DFT results

According to r2SCAN on r2SCAN+rVV10 geometries, an S atom (in CH3O2S; bonded to 2 O and C, and to Ru of the surface) of reacted MeSO3H (split into CH3O2S (on Ru) and OH (on Ru)) on bare (0001)-oriented ruthenium surface (coverage 0.99 per nm²) (remark: other products may be lower) has a Bader charge of S (ground state) of 1.87 e, a Bader charge of S (with the core hole, counting its charge) of 1.19 e and an adsorbate's gain of Bader electrons with the core hole (which overstates the charge transfer) of 0.76.

According to r2SCAN, interstitial Ir in monoclinic HfO2 (P21/c) (net spin 1 μB at charge +2 and 0 μB at charge +1) (remark: the host also self-traps holes; such values missed their lab check) has an emission width at 0 K (hole capture at charge +1) of 0.46 eV.

At the LAK on r2SCAN geometries level, a Zn atom (bonded to 4 O at 1.89 to 2.12 Å) in Ga-Zn-O in the amorphous phase (Ga:Zn at. ratio 1:1) (defect-free, quenched sample 2) (remark: such values missed their lab check; a learned potential made the glass) shows a quadrupole coupling C_Q of ⁶⁷Zn of -17.7 MHz.

According to r2SCAN, a normal Si–Si bond in the vicinity of the Si(001)-SiO2 interface (model no. 3) (1.6 Å into the Si from interface 1, at a site bonded to 1 O + 3 Si) (remark: one site in one model; shallow levels aren't counted) has a stable charge across the gap of Si of 0.00 e.

At the DD-RSH-CAM level, interstitial K in anatase TiO2 (I41/amd) (remark: a lower state may be missing; this method missed its lab check) shows a highest stable charge of 1 e and a lowest stable charge of 0.00 e.

According to ωB97X-D3(BJ), gaseous Pd(allyl)2⁺ (doublet, cation of: bis(allyl)palladium) has a Hirshfeld charge on the Pd atom of 0.61 e, a Hirshfeld charge on each allyl ligand of 0.20 e, a Hirshfeld spin population on the Pd atom of 0.11 and a Hirshfeld spin population on each allyl ligand of 0.45.

At the r2SCAN level, an O vacancy in amorphous In-Ga oxide (In:Ga = 1:2) (remark: a learned potential made the glass; not checked against measurements; the RPA puts such levels lower in energy) shows a standard deviation over samples of the transition level (+2/0, between each charge's most stable site) of 0.09 eV.

According to PBEsol on r2SCAN geometries, an extra Li atom in borophosphosilicate glass with three B and two P to 14 Si (charge +1, mean over cells) (remark: not checked against measurements; the glass is a bond-switching model) has a barrier to migrate 10 Å from its lowest site of 1.40 eV.